{"compound": "lanthanum tin iodide La₂SnI₂", "space_group": "P-3m1", "system": "2D slab, 1 layer thick", "method": "r2SCAN+D3(BJ)", "ionization energy [eV]": 4.63}
{"compound": "PdIn", "space_group": "Pm-3m", "system": "Bi substituting for Pd, 1 in 16", "method": "r2SCAN", "lattice constant a [Å]": 3.310, "mean distance from the doped site to its 8 nearest neighbours [Å]": 3.044, "change in volume per atom [%]": 3.927}
{"compound": "intermetallic TiZnIn₂", "space_group": "P4/mmm", "system": "Ti-site Mn, with 12.5% manganese", "method": "WC", "density of states within about 0.4 eV of the Fermi level [states/eV per atom]": 0.452, "spin polarisation near the Fermi level [%]": 6.40, "largest spin moment on one atom [μB]": 3.368}
{"compound": "WMo2Cr", "space_group": "P4mm", "system": "Re substituting for W, 1 in 8", "method": "PET-OMat-S (machine-learned potential)", "substitution energy [eV]": 0.07}
{"compound": "La₃GeN(100) surface", "space_group": "P4/mbm", "system": "10.5 Å thick", "method": "r2SCAN", "work function [eV]": 2.06}
{"compound": "barium yttrium oxide BaY₂O₂", "space_group": "I4/mmm", "system": "(101) surface, 7.7 Å thick", "method": "HSE06", "work function [eV]": 2.42}
{"compound": "A15 Nb3Si", "space_group": "Pm-3n", "system": "V substituting for Nb, 1 in 24", "method": "MACE-MPA-0 (machine-learned potential)", "substitution energy [eV]": 0.04}
{"compound": "BeZnSe2", "space_group": "P-4m2", "system": "S substituting for Se, 1 in 16", "method": "SOGGA", "remark": "doubtful: it includes the strain energy of another functional's geometry", "substitution energy [eV]": -0.38}
{"compound": "BeZnS2", "space_group": "I-42d", "method": "r2SCAN+D3(BJ)", "hole mass (harmonic mean over directions) [m_e]": 0.612}
{"compound": "sodium radium iridium hydride NaRaIrH₆", "space_group": "F-43m", "system": "neutral O at an interstitial site, 36 atoms per supercell, pure elements as reference", "method": "HSE06", "remark": "doubtful: it includes the strain energy of another functional's geometry", "formation energy [eV]": 2.62}
{"compound": "CuPAsN", "space_group": "C2", "method": "r2SCAN", "density [g/cm³]": 5.220, "mean distance to the nearest neighbour [Å]": 1.987, "mean distance from N to its 2 nearest neighbours [Å]": 1.648, "mean distance from As to its 2 nearest neighbours [Å]": 2.283}
{"compound": "Ta2AuAl", "space_group": "P4/mmm", "method": "PBEsol", "bulk modulus [GPa]": 191}
{"compound": "Al₂BiBO₆", "space_group": "C2", "method": "PBEsol", "static dielectric constant": 16.4}
{"compound": "Bi₂Ge₃O₉", "space_group": "P6₃/m", "system": "Bi-site Cd, 1 out of 4", "method": "optB86b-vdW", "net spin moment of the cell [μB]": 0.960, "largest spin moment on one atom [μB]": 0.135}
{"compound": "CuSiO₃", "space_group": "Pmma", "system": "Cu-site Pd, 1 out of 6", "method": "r2SCAN+D3(BJ)", "remark": "not the ground state", "net spin moment of the cell [μB]": 5, "largest spin moment on one atom [μB]": 0.727}
{"compound": "intermetallic ZrRuPdGa(100) surface", "space_group": "I-4m2", "system": "6.3 Å thick", "method": "v2-sregTM", "work function [eV]": 4.15}
{"compound": "titanium telluride Ti₂Te₃", "space_group": "R-3", "system": "Te-site P, 1 out of 18", "method": "r2SCAN", "lattice constant a [Å]": 6.757, "lattice constant c [Å]": 18.95, "mean distance from the doped site to its 4 nearest neighbours [Å]": 2.469, "change in volume per atom [%]": -1.363}
{"compound": "calcium hafnium vanadium oxide CaHfV₂O₈", "space_group": "I-4m2", "method": "PBEsol+U", "electron effective mass [electron masses]": 0.98}
{"compound": "intermetallic RhNiAuIn", "space_group": "F-43m", "system": "neutral Au-on-Ni antisite, supercell size: 32 atoms", "method": "MGGAC", "density of states within about 0.4 eV of the Fermi level [states/eV per atom]": 0.474}
{"compound": "intermetallic Ta₂Mo", "space_group": "P4/nmm", "method": "PBEsol", "volume [Å³ per atom]": 16.8}
{"compound": "MgSc2Hf", "space_group": "R-3m", "system": "(10-10) surface, 3.7 Å film", "method": "LDA", "remark": "doubtful: it includes the strain energy of another functional's geometry", "surface energy [J/m²]": 1.42}
{"compound": "MgGaAs", "space_group": "C2", "method": "MVS", "computed band gap [eV]": 0.74}
{"compound": "intermetallic IrCo₃(11-20) surface", "space_group": "P-6m2", "system": "5.2 Å thick", "method": "PBEsol", "work function [eV]": 4.84}
{"compound": "Pb₃Se₂Te", "space_group": "P-3m1", "method": "HSE06", "computed smallest direct gap [eV]": 0.943}